Simulation summary

rev-vdW-DF2 predicts that a parallel bilayer of MgCl2 on H-MoTe2 in AbA CaB stacking (site letters run upward, cations lowercase and anions uppercase, layers constrained to equal in-plane lattice constants) (remark: not checked against measurements) has an electrostatic potential step Δφ across the slab (vacuum above minus below) of 178.8 mV, a frequency of the shearing vibration between rigid layers of 13.8 1/cm and an out-of-plane rigid-layer mode frequency of 33.0 1/cm.
HSE06-D3(BJ) on r2SCAN+rVV10 geometries predicts that a 5-layer stack of BN in Ab Bc Cb Ac Cb stacking (site order: bottom to top, uppercase = anion) (remark: not checked against measurements) has an electrostatic potential step Δφ across the slab (vacuum above minus below) of 109.2 mV and a P_2D (out of plane, positive upward) of 0.967 pC/m.
DFT-LDA gives a stack of α-In2Se3-type In2S3 (fourfold side up), α-In2Se3-type In2S3 (fourfold side down) and α-In2Se3-type In2S3 (fourfold side down) (bottom to top) in AcBbA BcCaB CaAbC stacking (sites lettered from the bottom, anions in capitals) (remark: not checked against measurements; rough, as the gap is nearly or fully closed) an electrostatic potential step Δφ across the slab (vacuum above minus below) of -1094.6 mV and a P_2D (out of plane, positive upward) of -9.692 pC/m.
optB86b-vdW predicts that a bilayer of WSSe (S-W-Se from the bottom) on MoSSe (S-Mo-Se from the bottom) in AbA CbC stacking (site letters run upward, cations lowercase and anions uppercase, layers constrained to equal in-plane lattice constants) (remark: not checked against measurements) has an electrostatic potential step Δφ across the slab (vacuum above minus below) of 1408.3 mV, a frequency of the shearing vibration between rigid layers of 12.6 1/cm and an out-of-plane rigid-layer mode frequency of 27.3 1/cm.